Relaxed structures from a DFT study of an α-In2Se3-type monolayer of AlGaTe3 (Te-Al-Te-Ga-Te from the bottom)

They can include metastable forms, forms that only their symmetry keeps from distorting, and reference structures, such as a clean host or a free molecule. Many lattices were held, and may come from another functional.

A free-standing sheet (1 Al, 1 Ga and 3 Te atoms), relaxed in r2SCAN+rVV10 with the lattice free:
5
Lattice="3.5482 -2.0485 0 3.5482 2.0485 0 0 0 21" pbc="T T F"
Te 0 0 7.053
Al 2.365 0 8.294
Te 2.365 0 10.831
Ga 4.731 0 12.577
Te 0 0 13.949

A free-standing sheet (1 Al, 1 Ga and 3 Te atoms), relaxed in r2SCAN+rVV10:
5
Lattice="3.5482 -2.0485 0 3.5482 2.0485 0 0 0 21" pbc="T T F"
Te 5.677 0 7.247
Al 0.946 0 8.608
Te 3.312 0 10.45
Ga 5.677 0 12.428
Te 0.946 0 13.767

A free-standing sheet (1 Al, 1 Ga and 3 Te atoms), relaxed in r2SCAN+rVV10:
5
Lattice="3.5482 -2.0485 0 3.5482 2.0485 0 0 0 21" pbc="T T F"
Te 5.206 0.822 7.094
Al 4.023 -1.227 8.466
Te 2.839 0.82 10.127
Ga 2.837 0.817 12.679
Te 5.202 0.817 13.918

A free-standing sheet (1 Al, 1 Ga and 3 Te atoms), relaxed in r2SCAN+rVV10:
5
Lattice="3.5482 -2.0485 0 3.5482 2.0485 0 0 0 21" pbc="T T F"
Te 5.908 0 7.18
Al 1.17 0 8.465
Te 2.775 0 10.535
Ga 5.769 0 12.48
Te 0.936 0 13.839

A free-standing sheet (1 Al, 1 Ga and 3 Te atoms), relaxed in r2SCAN+rVV10:
5
Lattice="3.5482 -2.0485 0 3.5482 2.0485 0 0 0 21" pbc="T T F"
Te 2.839 0 7.058
Al 5.204 0 8.294
Te 5.204 0 10.827
Ga 2.839 0 12.577
Te 0.473 0 13.943

A free-standing sheet (1 Al, 1 Ga and 3 Te atoms), relaxed in r2SCAN+rVV10 with the lattice free:
5
Lattice="3.4481 -1.9908 0 3.4481 1.9908 0 0 0 21" pbc="T T F"
Te 5.517 0 7.193
Al 0.92 0 8.602
Te 3.218 0 10.456
Ga 5.517 0 12.431
Te 0.92 0 13.818

A free-standing sheet (1 Al, 1 Ga and 3 Te atoms), relaxed in r2SCAN+rVV10 with the lattice free:
5
Lattice="3.4916 -2.0173 0 3.5456 2.1103 0 0 0 21" pbc="T T F"
Te 1.83 -0.941 7.065
Al 4.221 -0.818 8.402
Te 2.495 0.264 10.262
Ga 2.767 0.847 12.76
Te 5.107 0.865 14.011

A free-standing sheet (1 Al, 1 Ga and 3 Te atoms), relaxed in r2SCAN+rVV10 with the lattice free:
5
Lattice="3.5408 -1.9953 0 3.5408 1.9953 0 0 0 21" pbc="T T F"
Te 5.725 0 7.196
Al 0.986 0 8.537
Te 2.841 0 10.474
Ga 5.901 0 12.464
Te 1.071 0 13.829

A free-standing sheet (1 Al, 1 Ga and 3 Te atoms), relaxed in r2SCAN+rVV10 with the lattice free:
5
Lattice="3.5535 -2.0516 0 3.5535 2.0516 0 0 0 21" pbc="T T F"
Te 2.843 0 7.061
Al 5.212 0 8.294
Te 5.212 0 10.827
Ga 2.843 0 12.576
Te 0.474 0 13.94

A free-standing sheet (1 Al, 1 Ga and 3 Te atoms), relaxed in r2SCAN+rVV10 with the lattice free:
5
Lattice="3.5351 -2.041 0 3.5351 2.041 0 0 0 21" pbc="T T F"
Te 5.185 0.816 7.091
Al 4.006 -1.225 8.467
Te 2.828 0.816 10.132
Ga 2.828 0.816 12.683
Te 5.185 0.816 13.928

A free-standing sheet (1 Al, 1 Ga and 3 Te atoms), relaxed in r2SCAN+rVV10 while held at one point of the path of reversal:
5
Lattice="3.5482 -2.0485 0 3.5482 2.0485 0 0 0 21" pbc="T T F"
Te 5.677 0 7.243
Al 0.946 0 8.588
Te 3.312 0 10.499
Ga 5.677 0 12.408
Te 0.946 0 13.762

A free-standing sheet (1 Al, 1 Ga and 3 Te atoms), relaxed in r2SCAN+rVV10 while held at one point of the path of reversal:
5
Lattice="3.5482 -2.0485 0 3.5482 2.0485 0 0 0 21" pbc="T T F"
Te 2.839 -1.161 6.982
Al 1.637 0.92 8.238
Te 2.499 0.144 10.487
Ga 5.375 -0.959 12.767
Te 4.209 1.056 14.026

A free-standing sheet (1 Al, 1 Ga and 3 Te atoms), relaxed in r2SCAN with the lattice free:
5
Lattice="3.5659 -2.0588 0 3.5659 2.0588 0 0 0 21" pbc="T T F"
Te 0 0 7.088
Al 2.377 0 8.321
Te 2.377 0 10.861
Ga 4.755 0 12.612
Te 0 0 13.977

A free-standing sheet (1 Al, 1 Ga and 3 Te atoms), relaxed in r2SCAN:
5
Lattice="3.5659 -2.0588 0 3.5659 2.0588 0 0 0 21" pbc="T T F"
Te 5.706 0 7.247
Al 0.951 0 8.6
Te 3.328 0 10.446
Ga 5.706 0 12.438
Te 0.951 0 13.769

A free-standing sheet (1 Al, 1 Ga and 3 Te atoms), relaxed in r2SCAN:
5
Lattice="3.5659 -2.0588 0 3.5659 2.0588 0 0 0 21" pbc="T T F"
Te 5.23 0.823 7.097
Al 4.041 -1.236 8.462
Te 2.852 0.823 10.124
Ga 2.853 0.825 12.682
Te 5.23 0.824 13.916

A free-standing sheet (1 Al, 1 Ga and 3 Te atoms), relaxed in r2SCAN:
5
Lattice="3.5659 -2.0588 0 3.5659 2.0588 0 0 0 21" pbc="T T F"
Te 6.675 0 7.015
Al 1.923 0 8.246
Te 2.402 0 10.735
Ga 5.229 0 12.574
Te 0.412 0 13.93

A free-standing sheet (1 Al, 1 Ga and 3 Te atoms), relaxed in r2SCAN:
5
Lattice="3.5659 -2.0588 0 3.5659 2.0588 0 0 0 21" pbc="T T F"
Te 2.853 0 7.061
Al 5.23 0 8.289
Te 5.23 0 10.825
Ga 2.853 0 12.58
Te 0.475 0 13.94

A free-standing sheet (1 Al, 1 Ga and 3 Te atoms), relaxed in r2SCAN with the lattice free:
5
Lattice="3.463 -1.9993 0 3.463 1.9993 0 0 0 21" pbc="T T F"
Te 5.541 0 7.193
Al 0.923 0 8.595
Te 3.232 0 10.452
Ga 5.541 0 12.44
Te 0.923 0 13.82

A free-standing sheet (1 Al, 1 Ga and 3 Te atoms), relaxed in r2SCAN with the lattice free:
5
Lattice="3.5043 -2.0237 0 3.5644 2.1266 0 0 0 21" pbc="T T F"
Te 1.806 -0.919 7.066
Al 4.216 -0.792 8.398
Te 2.497 0.278 10.259
Ga 2.812 0.825 12.766
Te 5.162 0.848 14.011

A free-standing sheet (1 Al, 1 Ga and 3 Te atoms), relaxed in r2SCAN with the lattice free:
5
Lattice="3.5591 -2.0081 0 3.5591 2.0081 0 0 0 21" pbc="T T F"
Te 5.812 0 7.185
Al 1.049 0 8.507
Te 2.823 0 10.491
Ga 5.892 0 12.478
Te 1.033 0 13.838

A free-standing sheet (1 Al, 1 Ga and 3 Te atoms), relaxed in r2SCAN with the lattice free:
5
Lattice="3.5712 -2.0618 0 3.5712 2.0618 0 0 0 21" pbc="T T F"
Te 2.857 0 7.064
Al 5.238 0 8.289
Te 5.238 0 10.825
Ga 2.857 0 12.579
Te 0.476 0 13.937

A free-standing sheet (1 Al, 1 Ga and 3 Te atoms), relaxed in r2SCAN with the lattice free:
5
Lattice="3.5517 -2.0506 0 3.5517 2.0506 0 0 0 21" pbc="T T F"
Te 5.209 0.82 7.095
Al 4.025 -1.23 8.465
Te 2.841 0.82 10.13
Ga 2.841 0.82 12.687
Te 5.209 0.82 13.927

A free-standing sheet (1 Al, 1 Ga and 3 Te atoms), relaxed in r2SCAN while held at one point of the path of reversal:
5
Lattice="3.5659 -2.0588 0 3.5659 2.0588 0 0 0 21" pbc="T T F"
Te 5.706 0 7.243
Al 0.951 0 8.579
Te 3.328 0 10.499
Ga 5.706 0 12.416
Te 0.951 0 13.763

A free-standing sheet (1 Al, 1 Ga and 3 Te atoms), relaxed in r2SCAN while held at one point of the path of reversal:
5
Lattice="3.5659 -2.0588 0 3.5659 2.0588 0 0 0 21" pbc="T T F"
Te 2.885 -1.124 6.975
Al 1.677 0.967 8.221
Te 2.465 0.142 10.481
Ga 1.827 1.054 12.786
Te 4.222 1.021 14.036

A free-standing sheet (1 Al, 1 Ga and 3 Te atoms), relaxed in PBEsol with the lattice free:
5
Lattice="3.5294 -2.0377 0 3.5294 2.0377 0 0 0 21" pbc="T T F"
Te 0 0 7.072
Al 2.353 0 8.333
Te 2.353 0 10.88
Ga 4.706 0 12.598
Te 0 0 13.976

A free-standing sheet (1 Al, 1 Ga and 3 Te atoms), relaxed in PBEsol:
5
Lattice="3.5294 -2.0377 0 3.5294 2.0377 0 0 0 21" pbc="T T F"
Te 5.647 0 7.263
Al 0.941 0 8.639
Te 3.294 0 10.45
Ga 5.647 0 12.399
Te 0.941 0 13.749

A free-standing sheet (1 Al, 1 Ga and 3 Te atoms), relaxed in PBEsol:
5
Lattice="3.5294 -2.0377 0 3.5294 2.0377 0 0 0 21" pbc="T T F"
Te 5.177 0.815 7.092
Al 3.999 -1.224 8.474
Te 2.823 0.815 10.109
Ga 2.824 0.816 12.668
Te 5.177 0.816 13.92

A free-standing sheet (1 Al, 1 Ga and 3 Te atoms), relaxed in PBEsol:
5
Lattice="3.5294 -2.0377 0 3.5294 2.0377 0 0 0 21" pbc="T T F"
Te 5.685 0 7.244
Al 0.97 0 8.576
Te 2.879 0 10.467
Ga 5.866 0 12.427
Te 1.071 0 13.786

A free-standing sheet (1 Al, 1 Ga and 3 Te atoms), relaxed in PBEsol:
5
Lattice="3.5294 -2.0377 0 3.5294 2.0377 0 0 0 21" pbc="T T F"
Te 2.824 0 7.054
Al 5.176 0 8.311
Te 5.176 0 10.853
Ga 2.824 0 12.575
Te 0.471 0 13.947

A free-standing sheet (1 Al, 1 Ga and 3 Te atoms), relaxed in PBEsol with the lattice free:
5
Lattice="3.4191 -1.974 0 3.4191 1.974 0 0 0 21" pbc="T T F"
Te 5.47 0 7.193
Al 0.912 0 8.634
Te 3.191 0 10.458
Ga 5.47 0 12.401
Te 0.912 0 13.814

A free-standing sheet (1 Al, 1 Ga and 3 Te atoms), relaxed in PBEsol with the lattice free:
5
Lattice="3.4821 -2.0109 0 3.5289 2.0898 0 0 0 21" pbc="T T F"
Te 1.789 -0.919 7.066
Al 4.176 -0.808 8.413
Te 2.45 0.223 10.261
Ga 2.807 0.837 12.748
Te 5.136 0.85 14.012

A free-standing sheet (1 Al, 1 Ga and 3 Te atoms), relaxed in PBEsol with the lattice free:
5
Lattice="3.5053 -1.9762 0 3.5053 1.9762 0 0 0 21" pbc="T T F"
Te 5.606 0 7.209
Al 0.912 0 8.587
Te 2.883 0 10.455
Ga 5.863 0 12.434
Te 1.093 0 13.815

A free-standing sheet (1 Al, 1 Ga and 3 Te atoms), relaxed in PBEsol with the lattice free:
5
Lattice="3.5361 -2.0416 0 3.5361 2.0416 0 0 0 21" pbc="T T F"
Te 2.829 0 7.058
Al 5.186 0 8.311
Te 5.186 0 10.853
Ga 2.829 0 12.574
Te 0.471 0 13.943

A free-standing sheet (1 Al, 1 Ga and 3 Te atoms), relaxed in PBEsol with the lattice free:
5
Lattice="3.5193 -2.0319 0 3.5193 2.0319 0 0 0 21" pbc="T T F"
Te 5.162 0.813 7.086
Al 3.989 -1.219 8.472
Te 2.815 0.813 10.11
Ga 2.815 0.813 12.668
Te 5.162 0.813 13.925

A free-standing sheet (1 Al, 1 Ga and 3 Te atoms), relaxed in PBEsol while held at one point of the path of reversal:
5
Lattice="3.5294 -2.0377 0 3.5294 2.0377 0 0 0 21" pbc="T T F"
Te 5.647 0 7.258
Al 0.941 0 8.62
Te 3.294 0 10.5
Ga 5.647 0 12.38
Te 0.941 0 13.742

A free-standing sheet (1 Al, 1 Ga and 3 Te atoms), relaxed in PBEsol while held at one point of the path of reversal:
5
Lattice="3.5294 -2.0377 0 3.5294 2.0377 0 0 0 21" pbc="T T F"
Te 5.821 0.06 7.198
Al 1.118 -0.025 8.559
Te 3.049 0.414 10.461
Ga 5.584 -0.223 12.487
Te 0.899 -0.226 13.795

A free-standing sheet (1 Al, 1 Ga and 3 Te atoms), relaxed in PBEsol while held at one point of the path of reversal:
5
Lattice="3.5294 -2.0377 0 3.5294 2.0377 0 0 0 21" pbc="T T F"
Te 2.775 -1.199 7.012
Al 1.574 0.88 8.29
Te 2.561 0.09 10.492
Ga 5.361 -0.886 12.715
Te 4.2 1.115 13.991

A free-standing sheet (1 Al, 1 Ga and 3 Te atoms), relaxed in LDA with the lattice free:
5
Lattice="3.5005 -2.021 0 3.5005 2.021 0 0 0 21" pbc="T T F"
Te 0 0 7.091
Al 2.334 0 8.346
Te 2.334 0 10.88
Ga 4.667 0 12.586
Te 0 0 13.957

A free-standing sheet (1 Al, 1 Ga and 3 Te atoms), relaxed in LDA:
5
Lattice="3.5005 -2.021 0 3.5005 2.021 0 0 0 21" pbc="T T F"
Te 5.601 0 7.28
Al 0.933 0 8.651
Te 3.267 0 10.455
Ga 5.601 0 12.386
Te 0.933 0 13.728

A free-standing sheet (1 Al, 1 Ga and 3 Te atoms), relaxed in LDA:
5
Lattice="3.5005 -2.021 0 3.5005 2.021 0 0 0 21" pbc="T T F"
Te 5.134 0.808 7.113
Al 3.966 -1.214 8.49
Te 2.799 0.808 10.12
Ga 2.801 0.81 12.659
Te 5.135 0.809 13.899

A free-standing sheet (1 Al, 1 Ga and 3 Te atoms), relaxed in LDA:
5
Lattice="3.5005 -2.021 0 3.5005 2.021 0 0 0 21" pbc="T T F"
Te 5.642 0 7.261
Al 0.967 0 8.59
Te 2.869 0 10.475
Ga 5.806 0 12.411
Te 1.052 0 13.763

A free-standing sheet (1 Al, 1 Ga and 3 Te atoms), relaxed in LDA:
5
Lattice="3.5005 -2.021 0 3.5005 2.021 0 0 0 21" pbc="T T F"
Te 2.8 0 7.07
Al 5.134 0 8.32
Te 5.134 0 10.85
Ga 2.8 0 12.567
Te 0.467 0 13.934

A free-standing sheet (1 Al, 1 Ga and 3 Te atoms), relaxed in LDA with the lattice free:
5
Lattice="3.3907 -1.9576 0 3.3907 1.9576 0 0 0 21" pbc="T T F"
Te 5.425 0 7.208
Al 0.904 0 8.651
Te 3.165 0 10.464
Ga 5.425 0 12.382
Te 0.904 0 13.795

A free-standing sheet (1 Al, 1 Ga and 3 Te atoms), relaxed in LDA with the lattice free:
5
Lattice="3.4593 -1.9978 0 3.5007 2.0676 0 0 0 21" pbc="T T F"
Te 1.774 -0.919 7.087
Al 4.14 -0.817 8.427
Te 2.443 0.236 10.264
Ga 2.786 0.826 12.736
Te 5.098 0.837 13.986

A free-standing sheet (1 Al, 1 Ga and 3 Te atoms), relaxed in LDA with the lattice free:
5
Lattice="3.4803 -1.9558 0 3.4803 1.9558 0 0 0 21" pbc="T T F"
Te 5.563 0 7.226
Al 0.9 0 8.604
Te 2.876 0 10.456
Ga 5.82 0 12.419
Te 1.083 0 13.796

A free-standing sheet (1 Al, 1 Ga and 3 Te atoms), relaxed in LDA with the lattice free:
5
Lattice="3.502 -2.0219 0 3.502 2.0219 0 0 0 21" pbc="T T F"
Te 2.802 0 7.071
Al 5.136 0 8.321
Te 5.136 0 10.85
Ga 2.802 0 12.567
Te 0.467 0 13.933

A free-standing sheet (1 Al, 1 Ga and 3 Te atoms), relaxed in LDA with the lattice free:
5
Lattice="3.4917 -2.0159 0 3.4917 2.0159 0 0 0 21" pbc="T T F"
Te 5.121 0.806 7.104
Al 3.957 -1.21 8.484
Te 2.793 0.806 10.117
Ga 2.793 0.806 12.655
Te 5.121 0.806 13.899

A free-standing sheet (1 Al, 1 Ga and 3 Te atoms), relaxed in LDA while held at one point of the path of reversal:
5
Lattice="3.5005 -2.021 0 3.5005 2.021 0 0 0 21" pbc="T T F"
Te 5.601 0 7.275
Al 0.933 0 8.633
Te 3.267 0 10.5
Ga 5.601 0 12.369
Te 0.933 0 13.722

A free-standing sheet (1 Al, 1 Ga and 3 Te atoms), relaxed in LDA while held at one point of the path of reversal:
5
Lattice="3.5005 -2.021 0 3.5005 2.021 0 0 0 21" pbc="T T F"
Te 5.762 0.047 7.219
Al 1.101 -0.033 8.575
Te 3.034 0.405 10.464
Ga 5.543 -0.209 12.47
Te 0.896 -0.21 13.771

A free-standing sheet (1 Al, 1 Ga and 3 Te atoms), relaxed in LDA while held at one point of the path of reversal:
5
Lattice="3.5005 -2.021 0 3.5005 2.021 0 0 0 21" pbc="T T F"
Te 2.691 -1.287 7.044
Al 1.502 0.768 8.316
Te 2.615 0.131 10.501
Ga 5.341 -0.801 12.686
Te 4.186 1.189 13.954

A free-standing sheet (4 Al, 4 Ga and 12 Te atoms), loosely relaxed in r2SCAN+rVV10:
20
Lattice="7.0964 -4.0971 0 7.0964 4.0971 0 0 0 21" pbc="T T F"
Te 4.062 -2.097 7.096
Te 0.513 -0.048 7.096
Te 7.61 -0.047 7.096
Te 4.061 1.999 7.096
Al 6.426 -2.096 8.462
Al 2.877 -0.049 8.464
Al 9.975 -0.049 8.461
Al 6.426 2.002 8.464
Te 8.787 -2.099 10.127
Te 5.238 -0.05 10.128
Te 12.335 -0.05 10.127
Te 8.787 1.997 10.127
Ga 8.789 -2.099 12.676
Ga 5.242 -0.052 12.677
Ga 12.338 -0.052 12.676
Ga 8.79 1.998 12.676
Te 6.424 -2.101 13.912
Te 2.876 -0.051 13.913
Te 9.972 -0.051 13.912
Te 6.424 1.997 13.913

A free-standing sheet (1 Al, 1 Ga and 3 Te atoms), loosely relaxed in r2SCAN+rVV10:
5
Lattice="3.5482 -2.0485 0 3.5482 2.0485 0 0 0 21" pbc="T T F"
Te 1.958 -1.014 7.067
Al 4.364 -1.084 8.411
Te 6.204 -0.176 10.261
Ga 3.083 1.129 12.685
Te 4.259 -0.909 13.926
